compound	symmetry	case	method	remark	result
Hf3Nb3Pt2	Pmm2	-4.5% uniaxial strain along [010], other dimensions held	AM05	-	DOS within ~0.2 eV of E_F 0.632 states/eV per atom
CaFeRhP₂	I4̄m2, No. 119	-	GGA-PBEsol	-	DOS within ~0.2 eV of E_F 0.479 states/eV per atom
Ti6AuIn	Pm-3	at 1.5 GPa	rev-vdW-DF2	doubtful: the average over energy may be far from the value at the Fermi level itself, and can even change the other way	DOS within ~0.2 eV of E_F 1.004 states/eV per atom
diplatinum silicide	I4/mmm, No. 139	(100) in-plane biaxial strain of +1.2%	HSE	-	DOS within ~0.2 eV of E_F 0.202 states/eV per atom; avg. Fermi velocity v_F 12.86 10⁵ m/s; energy difference ΔE with respect to the unstrained lattice 4.237 meV/atom; average in-plane normal stress (+ tensile, − compressive) 3.137 GPa
PtNi₂CuTi₄	P4mm, No. 99	-	HSE	-	DOS within ~0.2 eV of E_F 0.704 states/eV per atom; elastic stiffness constant C11 158.5 GPa; elastic stiffness constant C12 164.2 GPa; elastic stiffness constant C13 151.2 GPa; elastic stiffness constant C33 234.4 GPa; elastic stiffness constant C44 44.01 GPa
NbCr₃Al₂C₂	P3m1, No. 156	(0001) in-plane biaxial strain of -3%	HSE	doubtful: the average over energy may be far from the value at the Fermi level itself, and can even change the other way	DOS within ~0.2 eV of E_F 0.337 states/eV per atom
Ti₆MoFe	I4/mmm, No. 139	-	HSE	-	DOS within ~0.2 eV of E_F 0.765 states/eV per atom
AlBiTe	Cmc2₁, No. 36	-	GGA-PBEsol	-	DOS within ~0.2 eV of E_F 0.212 states/eV per atom
Ge₃S₂Te₄	P3m1, No. 156	at a pressure of 3 GPa	GGA-PBEsol	-	DOS within ~0.2 eV of E_F 0.602 states/eV per atom
Pt₅GaAs	P4/mmm, No. 123	-	WC	-	DOS within ~0.2 eV of E_F 0.166 states/eV per atom
ZrCoZn₅	P4/mmm, No. 123	(001)-plane biaxial strain: -2.4%, cell clamped out of plane	GGA-PBEsol	-	DOS within ~0.2 eV of E_F 0.673 states/eV per atom; energy difference ΔE with respect to the unstrained lattice 14.06 meV/atom; average in-plane normal stress (+ tensile, − compressive) -6.160 GPa
VCuAl	P4/nmm	-1.5% biaxial strain in the (100) plane, other dimensions held	BEEF-vdW	-	DOS within ~0.2 eV of E_F 0.553 states/eV per atom; energy difference ΔE with respect to the unstrained lattice 6.244 meV/atom; average in-plane normal stress (+ tensile, − compressive) -4.795 GPa